First-principles data

DFT (r2SCAN) predicts that a Zn atom (bonded to 4 O; 3.10 Å from the defect) at an O vacancy holding two H (charge 0; as two H on metals; the missing O was bonded to 1 In and 3 Zn; nearest metals Zn at 2.1 Å, Zn at 2.1 Å, Zn at 2.3 Å, In at 2.3 Å and Zn at 3.2 Å) in amorphous In-Zn oxide (In:Zn = 1:3) (remark: such values missed their lab check; a learned potential made the glass) has a nuclear quadrupole coupling constant C_Q of ⁶⁷Zn of 23.1 MHz and an electric field gradient asymmetry parameter of 0.67.